r2SCAN on HSE06 geometries predicts that the N_O–Ga_Zr complex in monoclinic zirconium(IV) oxide (charge -1, spin 1/2, on the O site with 3 Zr at a mean 2.09 Å, about C1 symmetry, nucleus: Zr with 6 O at 2.04 to 2.27 Å and 1 N at 2.20 Å, 2.2 Å from the atom with the most spin) (remark: this charge is never the stable one; the isotropic part is numerically unsure by about 3 MHz; the isotropic part lacks core polarization; in a test radical the isotropic part was over 25% off the all-electron value) has a ⁹¹Zr isotropic hyperfine coupling constant of 16.5 MHz.
HSE06 gives the Sc_Hf–F_O complex in ordered Hf₀.₅Zr₀.₅O₂ (space group No. 7) (polar orthorhombic phase, Hf and Zr in alternate (001) planes, charge -1, spin 1/2, on the O site with 2 Hf and 1 Zr at a mean 2.11 Å, about C1 symmetry, nucleus: Zr with 7 O at 2.02 to 2.30 Å, 3.52 Å from the atom with the most spin) (remark: hardly checked against measurements for such a metal; much of the isotropic part may be the PAW potential's error; the isotropic part is numerically unsure by about 3 MHz; the orbital term is left out, and may be large; the isotropic part lacks core polarization) a ⁹¹Zr isotropic hyperfine coupling constant of -7.90 MHz.